Compound	Symmetry	Case	Method	Result
BaMnSbF	P4/nmm	(101) surface, ending in Sb over MnF	r2SCAN+rVV10	E − E_VBM of occupied surface states 0.30 eV; isotropic part of the surface stress tensor (positive for tension) 0.3 N/m
BaCaCrF7	P2/c	(111) surface, ending in F (out of 3 F) over 4 F, 2 F (out of 3 F) and CrF	r2SCAN+U	E − E_VBM of occupied surface states 1.62 eV; lowest empty surface level below the bottom of the conduction band 0.11 eV; isotropic part of the surface stress tensor (positive for tension) 0.4 N/m
(100) orthorhombic calcium metatantalate surface	-	terminated by 2 O, with Ca beneath	r2SCAN	E − E_VBM of occupied surface states 0.81 eV; isotropic part of the surface stress tensor (positive for tension) -1.7 N/m
(100) triclinic calcium pyrovanadate surface	P1̄, #2	O-terminated, with O and O beneath	r2SCAN	E − E_VBM of occupied surface states 0.30 eV; isotropic part of the surface stress tensor (positive for tension) 1.2 N/m
(100) monoclinic K₃H₅P₄O₁₄ surface	C2/c, #15	terminated by half a plane of H, with O beneath	r2SCAN	E − E_VBM of occupied surface states 0.41 eV; isotropic part of the surface stress tensor (positive for tension) 0.5 N/m
(011̄2) rhombohedral strontium orthoborate surface	R3̄c, #167	O-terminated, with Sr beneath	r2SCAN	E − E_VBM of occupied surface states 0.36 eV; lowest empty surface level below the bottom of the conduction band 0.80 eV; isotropic part of the surface stress tensor (positive for tension) 0.6 N/m
(112̄0) rhombohedral Sr₂YSbO₆ surface	R3̄, #148	O-terminated, with O and O beneath	r2SCAN	E − E_VBM of occupied surface states 0.54 eV; lowest empty surface level below the bottom of the conduction band 1.22 eV; isotropic part of the surface stress tensor (positive for tension) 0.6 N/m
(001) orthorhombic cesium mercury chloride Cs₃HgCl₅ surface	Pnma, #62	Cl-terminated, with Cs beneath	r2SCAN+rVV10	E − E_VBM of occupied surface states 0.11 eV; isotropic part of the surface stress tensor (positive for tension) 0.1 N/m
SrZnSbF	P4/nmm	(101) surface, ending in Sr over ZnF	r2SCAN	E − E_VBM of occupied surface states 0.16 eV; isotropic part of the surface stress tensor (positive for tension) 0.1 N/m
In2MoO6	P42/mnm	(100) surface, ending in O over 2 O	r2SCAN	E − E_VBM of occupied surface states 0.25 eV; isotropic part of the surface stress tensor (positive for tension) 0.4 N/m
GaGeO3	P-31m	(10-10) surface, ending in GaO2 over Ge2O2	r2SCAN	E − E_VBM of occupied surface states 0.12 eV; isotropic part of the surface stress tensor (positive for tension) 1.7 N/m
rock-salt BaO	Fm-3m	(110) surface, ending in BaO over BaO	r2SCAN	E − E_VBM of occupied surface states 0.47 eV; isotropic part of the surface stress tensor (positive for tension) 0.9 N/m